DFT results

- CsKPdC2 in P3m1, No. 156: HSE calculated bandgap 2.51 eV
- Ag2GeTe2S in Cmc2_1, No. 36: GGA-PBEsol calculated bandgap 0.00 eV